Relaxed structures from a DFT study of the aqueous equilibrium [Zr(C2H3O2)(OH)(H2O)5]²⁺ + H2O ⇌ [Zr(C2H3O2)(OH)2(H2O)5]⁺ + H⁺; ligand, in any protonation state: acetate

They can include metastable forms and fragments. Learned potentials proposed many of the starting structures.

A dissolved species (2 C, 11 H, 7 O and 1 Zr atoms, charge +1, singlet), relaxed in B3LYP-D4 in a continuum of water:
21
pbc="F F F"
Zr -0.466 0.702 -0.706
O 1.328 -0.04 0.07
C 1.83 -1.099 0.634
C 3.279 -1.008 1.022
O 1.156 -2.125 0.837
H 3.619 -1.932 1.504
H 3.42 -0.153 1.701
H 3.88 -0.811 0.12
O -1.091 -1.437 -0.292
O -1.384 0.86 1.384
O -0.125 2.626 -0.438
O -0.107 0.508 -2.602
O -2.647 0.871 -1.257
H -2.967 0.479 -2.087
H -1.922 -1.642 0.164
H -0.295 0.274 -3.518
H -0.187 3.2 0.339
H -1.948 0.168 1.767
H -1.693 1.709 1.74
H -0.339 -1.884 0.208
H -3.341 0.732 -0.591

A dissolved species (2 C, 13 H, 8 O and 1 Zr atoms, charge +1, singlet), relaxed in B3LYP-D4 in a continuum of water:
24
pbc="F F F"
Zr -0.593 -0.413 -0.331
O -0.024 1.263 1.193
C 0.901 1.701 0.442
C 1.759 2.86 0.837
O 1.093 1.091 -0.664
H 1.965 3.495 -0.036
H 2.723 2.462 1.197
H 1.291 3.44 1.642
O -1.301 -2.269 -0.679
O 1.151 -1.516 -1.516
O -0.716 -0.029 -2.617
O -1.86 -0.78 1.588
O 0.917 -1.292 1.205
O -2.17 0.784 -0.669
H -1.749 -0.103 2.277
H -2.154 -2.557 -0.323
H 1.156 -2.226 1.085
H -0.339 -0.715 -3.191
H 2.05 -1.191 -1.346
H -2.69 1.122 0.074
H 1.183 -2.479 -1.394
H -1.607 0.166 -2.95
H 0.721 -1.18 2.149
H -1.707 -1.633 2.028

A dissolved species (2 C, 15 H, 9 O and 1 Zr atoms, charge +1, singlet), relaxed in B3LYP-D4 in a continuum of water:
27
pbc="F F F"
Zr -0.316 0.491 -0.738
O -0.23 -2.636 1.122
C 0.713 -1.836 1.311
C 1.896 -2.22 2.162
O 0.742 -0.652 0.803
H 2.031 -1.474 2.959
H 2.805 -2.2 1.539
H 1.768 -3.218 2.598
O -1.93 -1.059 -0.034
O 1.964 0.443 -1.407
O 0.971 1.943 0.691
O -1.616 1.511 0.888
O -0.15 -0.947 -2.138
O -2.372 0.841 -1.822
O -0.187 2.186 -1.844
H 0.652 2.664 -1.903
H 2.522 0.062 -0.707
H 1.549 2.59 0.257
H -0.938 -1.446 -2.396
H -1.228 2.333 1.232
H -2.566 1.773 -2.009
H -1.391 -1.791 0.405
H 1.547 1.414 1.269
H -3.18 0.457 -1.443
H -2.555 1.691 0.718
H -2.552 -0.753 0.645
H 2.049 -0.165 -2.16

A dissolved species (2 C, 9 H, 6 O and 1 Zr atoms, charge +1, singlet), relaxed in B3LYP-D4 in a continuum of water:
18
pbc="F F F"
Zr -0.579 -0.041 0.932
O 1.257 1.067 0.341
C 1.075 0.978 -0.93
C 2.012 1.632 -1.887
O 0.045 0.335 -1.305
H 1.901 1.211 -2.893
H 1.764 2.707 -1.918
H 3.047 1.537 -1.529
O 0.396 -2.04 0.35
O -1.776 1.452 1.176
O -0.048 -0.463 2.761
O -2.36 -1.24 0.332
H 0.652 -0.981 3.186
H 0.388 -2.791 0.968
H -2.566 1.976 0.988
H -2.305 -2.098 -0.122
H 0.307 -2.41 -0.544
H -3.21 -0.831 0.096

A dissolved species with 12 outer waters (2 C, 37 H, 20 O and 1 Zr atoms, charge +1, singlet), relaxed in B3LYP-D4 in a continuum of water:
60
pbc="F F F"
Zr 0.164 0.375 0.37
O 0.941 1.763 2.128
C 1.828 2.291 1.383
C 2.787 3.308 1.913
O 1.884 1.891 0.177
H 3.155 3.956 1.107
H 3.647 2.767 2.343
H 2.321 3.9 2.712
O -0.899 -1.19 -0.397
O 1.761 -0.665 -0.904
O 0.031 1.071 -1.881
O -1.134 -0.127 2.179
O 1.403 -0.932 1.76
O -1.216 1.889 0.289
H -1.877 0.49 2.415
H -1.385 -1.808 0.176
H 1.27 -1.914 1.683
H -0.085 0.284 -2.462
H 2.616 -0.257 -1.198
H -1.589 2.193 1.133
H 1.861 -1.647 -0.927
H -0.7 1.689 -2.152
H 1.365 -0.71 2.722
H -1.456 -1.059 2.219
O -1.983 2.628 -2.827
H -2.699 2.159 -2.341
H -2.122 2.412 -3.761
O 0.502 -3.811 -3.278
H 0.046 -2.931 -3.286
H 1.045 -3.825 -4.081
O -0.706 -1.384 -2.999
H -0.89 -1.423 -2.011
H -1.572 -1.3 -3.426
O -5.14 1.584 1.167
H -4.627 1.401 0.34
H -5.654 0.779 1.331
O -3.464 1.203 -0.972
H -3.409 0.263 -1.201
H -2.612 1.397 -0.479
O 2.292 2.332 -2.986
H 2.188 2.259 -3.947
H 1.482 1.917 -2.61
O -2.907 1.791 2.713
H -3.779 1.718 2.246
H -3.111 1.998 3.637
O 1.448 0.133 4.287
H 1.255 0.934 3.754
H 0.647 -0.014 4.813
O 0.926 -3.568 1.45
H 1.432 -4.195 1.987
H 1.273 -3.649 0.525
O 4.003 0.534 -1.83
H 4.449 -0.004 -2.501
H 3.495 1.215 -2.338
O -1.673 -2.767 1.854
H -2.285 -3.397 2.263
H -0.798 -3.217 1.792
O 1.949 -3.385 -1.043
H 2.848 -3.73 -1.154
H 1.46 -3.619 -1.878

A dissolved species with 12 outer waters (2 C, 37 H, 20 O and 1 Zr atoms, charge +1, singlet), relaxed in B3LYP-D4 in a continuum of water:
60
pbc="F F F"
Zr 0.452 -0.265 -0.363
O 0.624 1.93 0.479
C 1.609 2.195 -0.282
C 2.305 3.516 -0.226
O 1.995 1.272 -1.068
H 2.797 3.739 -1.182
H 3.079 3.456 0.559
H 1.601 4.312 0.05
O -0.247 -2.206 -0.259
O 2.347 -1.507 -0.736
O 0.701 -0.761 -2.661
O -1.221 -0.024 1.232
O 1.573 -0.367 1.601
O -1.03 0.645 -1.433
H -0.937 0.081 2.174
H -1.177 -2.329 0.015
H 2.072 -1.195 1.808
H 0.615 -1.744 -2.817
H 3.143 -1.112 -1.188
H -1.508 1.365 -0.984
H 2.688 -2.02 0.034
H -0.081 -0.353 -3.069
H 1.124 -0.061 2.429
H -1.91 -0.738 1.19
O 2.901 0.219 -4.104
H 2.988 -0.306 -4.914
H 2.096 -0.131 -3.659
O 0.084 3.157 2.906
H 0.303 2.845 1.999
H -0.829 3.522 2.824
O 0.827 -4.336 1.043
H 0.41 -3.569 0.567
H 0.207 -4.56 1.753
O 2.863 -2.717 1.655
H 2.2 -3.453 1.574
H 3.669 -3.081 2.048
O 0.239 -3.39 -2.622
H 1.033 -3.943 -2.566
H 0.035 -3.126 -1.685
O -0.011 0.566 3.558
H -0.004 1.562 3.5
H -0.113 0.321 4.489
O -2.508 4.069 2.473
H -3.123 3.809 3.176
H -2.67 3.425 1.737
O -2.67 2.259 0.447
H -3.549 1.966 0.12
H -2.256 1.462 0.841
O 4.49 -0.509 -2.007
H 5.099 -1.22 -2.258
H 4.039 -0.244 -2.848
O -2.924 -1.983 0.602
H -3.671 -2.384 1.069
H -3.277 -1.578 -0.237
O -3.454 -0.69 -1.691
H -2.563 -0.262 -1.681
H -4.07 0.026 -1.426
O -5.088 1.373 -0.665
H -5.524 2.005 -1.259
H -5.787 1.072 -0.063

A dissolved species with 12 outer waters (2 C, 35 H, 19 O and 1 Zr atoms, charge +1, singlet), relaxed in B3LYP-D4 in a continuum of water:
57
pbc="F F F"
Zr 1.418 0.298 -0.698
O 3.234 -0.474 0.064
C 3.702 -1.476 0.736
C 5.15 -1.389 1.128
O 2.998 -2.46 1.046
H 5.473 -2.291 1.662
H 5.295 -0.504 1.767
H 5.764 -1.243 0.226
O 0.781 -1.875 -0.338
O 0.771 0.485 1.46
O 1.846 2.246 -0.572
O 1.708 0.039 -2.6
O -0.736 0.497 -1.097
H -1.11 0.031 -1.9
H -0.04 -1.998 0.221
H 1.339 -0.087 -3.504
H 1.935 2.777 0.254
H 0.773 -0.312 2.047
H 0.09 1.115 1.813
H 1.523 -2.301 0.169
H -1.412 0.405 -0.36
O -1.331 -2.207 1.27
H -0.754 -2.166 2.059
H -1.802 -1.338 1.223
O 1.903 3.893 1.663
H 1.904 3.374 2.482
H 0.971 4.189 1.555
O -1.623 -0.848 -3.213
H -1.371 -1.779 -2.947
H -2.575 -0.862 -3.393
O -0.755 4.425 1.052
H -0.745 4.171 0.09
H -1.284 5.233 1.125
O 0.906 -1.806 2.921
H 1.147 -1.769 3.859
H 1.684 -2.178 2.458
O -2.459 0.235 0.88
H -2.172 0.943 1.502
H -3.411 0.395 0.666
O -0.442 3.496 -1.473
H 0.446 3.121 -1.248
H -0.988 2.694 -1.537
O -0.671 -3.207 -2.386
H 0.008 -2.812 -1.801
H -1.302 -3.62 -1.749
O 0.421 -0.345 -4.984
H -0.423 -0.479 -4.492
H 0.297 0.478 -5.482
O -1.174 2.111 2.378
H -1.234 2.252 3.335
H -1.098 3.01 1.965
O -2.365 -4.147 -0.4
H -2.167 -5.04 -0.082
H -2.022 -3.543 0.298
O -5.081 0.604 0.184
H -5.708 0.57 0.924
H -5.236 1.47 -0.225

A dissolved species with 12 outer waters (2 C, 35 H, 19 O and 1 Zr atoms, charge +1, singlet), relaxed in B3LYP-D4 in a continuum of water:
57
pbc="F F F"
Zr 0.963 -0.11 -0.543
O 2.925 -0.599 0.061
C 3.591 -1.524 0.67
C 5.004 -1.186 1.051
O 3.089 -2.637 0.934
H 5.498 -2.033 1.542
H 4.995 -0.314 1.724
H 5.562 -0.895 0.148
O 0.637 -2.278 -0.03
O 0.444 0.145 1.626
O 1.172 1.889 -0.501
O 1.172 -0.354 -2.486
O -1.2 -0.218 -0.837
H -1.659 0.225 -1.607
H -0.144 -2.543 0.528
H 0.771 -0.948 -3.168
H 1.298 2.413 0.303
H 0.436 -0.595 2.301
H -0.287 0.775 1.877
H 1.465 -2.623 0.402
H -1.861 -0.325 -0.098
O -2.394 1.071 -2.815
H -2.086 0.874 -3.736
H -3.362 1.062 -2.837
O 0.901 1.946 -4.041
H 0.426 2.578 -3.471
H 1.086 1.182 -3.443
O 0.289 -1.791 3.435
H 1.113 -2.326 3.522
H -0.335 -2.347 2.922
O -0.029 -1.814 -4.456
H -0.714 -2.405 -4.108
H -0.518 -1.042 -4.826
O -2.025 3.804 0.541
H -1.638 3.63 -0.354
H -2.964 3.982 0.381
O -1.15 0.594 -5.18
H -1.445 0.903 -6.05
H -0.382 1.168 -4.917
O -2.844 -0.478 1.234
H -2.537 0.337 1.714
H -3.798 -0.38 1.094
O -1.468 -2.825 1.549
H -2.011 -3.624 1.463
H -2.082 -2.056 1.471
O -1.835 2.528 4.849
H -1.588 1.81 5.453
H -1.213 3.244 5.058
O -0.805 3.187 -1.867
H -0.09 2.7 -1.386
H -1.415 2.487 -2.189
O -1.642 1.693 2.23
H -1.789 2.473 1.636
H -1.709 2.018 3.16
O 2.671 -3.19 3.618
H 2.571 -4.142 3.776
H 2.939 -3.114 2.676

A dissolved species with 12 outer waters (2 C, 39 H, 21 O and 1 Zr atoms, charge +1, singlet), relaxed in B3LYP-D4 in a continuum of water:
63
pbc="F F F"
Zr -0.174 -0.208 -0.381
O -0.473 -3.368 1.427
C 0.704 -2.951 1.255
C 1.871 -3.876 1.483
O 0.967 -1.75 0.901
H 2.467 -3.498 2.329
H 2.522 -3.872 0.596
H 1.534 -4.897 1.702
O -1.777 -1.224 0.983
O 1.857 -0.676 -1.468
O 1.473 0.866 0.751
O -1.148 1.349 1.075
O -0.569 -1.787 -1.567
O -2.281 0.401 -1.189
O 0.06 1.391 -1.694
H 0.983 1.634 -1.908
H 2.361 0.141 -1.701
H 1.51 1.849 0.801
H -1.429 -2.26 -1.644
H -0.654 1.605 1.895
H -2.266 0.553 -2.163
H -1.394 -2.131 1.233
H 2.373 0.485 0.888
H -3.041 -0.195 -1
H -1.289 2.199 0.598
H -1.893 -0.726 1.808
H 1.733 -1.171 -2.311
O -0.888 3.56 -0.522
H -0.577 2.822 -1.122
H -1.477 4.127 -1.041
O 1.051 -2.222 -3.607
H 0.77 -1.681 -4.36
H 0.312 -2.144 -2.939
O 3.801 3.331 -0.097
H 2.969 3.524 0.393
H 4.145 4.195 -0.369
O 1.342 3.597 1.12
H 0.569 3.77 0.536
H 0.955 3.339 1.987
O -1.568 1.002 -3.78
H -0.84 1.242 -3.147
H -1.91 1.847 -4.11
O 0.114 2.363 3.274
H 0.697 1.818 3.824
H -0.498 2.827 3.898
O -2.852 -3.346 -1.856
H -3.495 -2.807 -1.354
H -2.568 -4.057 -1.236
O 3.558 -0.765 1.235
H 2.763 -1.325 1.09
H 4.123 -0.932 0.466
O -4.178 -1.414 -0.336
H -5.026 -1.199 0.08
H -3.515 -1.46 0.386
O -1.785 -5.249 -0.132
H -2.401 -5.737 0.434
H -1.282 -4.668 0.481
O 2.848 1.762 -2.102
H 3.294 1.958 -2.939
H 3.254 2.357 -1.419
O -1.601 3.667 4.952
H -2.522 3.391 4.82
H -1.609 4.625 4.796

A dissolved species with 12 outer waters (2 C, 39 H, 21 O and 1 Zr atoms, charge +1, singlet), relaxed in B3LYP-D4 in a continuum of water:
63
pbc="F F F"
Zr 0.059 -0.15 0.321
O 0.707 -3.059 2.527
C 1.665 -2.507 1.944
C 3.078 -2.98 2.17
O 1.52 -1.51 1.143
H 3.631 -2.194 2.708
H 3.582 -3.127 1.204
H 3.098 -3.907 2.757
O -1.251 -1.734 1.447
O 1.748 0.023 -1.327
O 1.909 1.081 1.194
O -0.418 0.655 2.352
O -0.387 -1.545 -1.148
O -2.22 0.224 0.096
O -0.25 1.733 -0.537
H 0.544 2.246 -0.781
H 2.483 -0.642 -1.275
H 2.001 1.983 0.85
H -1.267 -1.954 -1.104
H -0.202 1.6 2.586
H -2.434 1.023 -0.407
H -0.626 -2.312 1.977
H 2.793 0.652 1.039
H -2.724 -0.52 -0.337
H -1.297 0.44 2.756
H -1.914 -1.365 2.065
H 1.347 -0.105 -2.224
O -0.096 3.241 2.957
H 0.775 3.611 2.75
H -0.682 3.517 2.211
O -3.892 2.231 2.195
H -4.63 2.116 1.578
H -3.174 2.65 1.661
O 1.484 -3.509 -1.332
H 1.34 -3.957 -2.179
H 0.775 -2.812 -1.281
O -2.863 -0.101 3.14
H -3.055 -0.171 4.086
H -3.331 0.715 2.819
O 0.267 -0.532 -3.56
H -0.115 -1.034 -2.795
H -0.284 0.279 -3.582
O -3.389 -0.219 -3.498
H -2.704 0.466 -3.306
H -3.068 -0.675 -4.291
O -1.793 3.428 0.838
H -1.982 4.212 0.301
H -1.233 2.824 0.269
O 3.656 -1.903 -1.229
H 4.162 -1.958 -2.053
H 2.944 -2.595 -1.293
O 2.376 2.727 -1.265
H 2.364 1.758 -1.428
H 2.407 3.136 -2.143
O -3.318 -1.765 -1.278
H -4.193 -2.114 -1.051
H -3.426 -1.277 -2.137
O -1.428 1.633 -2.965
H -1.504 2.535 -3.308
H -1.018 1.711 -2.059
O 4.336 -0.051 0.778
H 4.191 -0.753 0.106
H 4.926 0.587 0.35
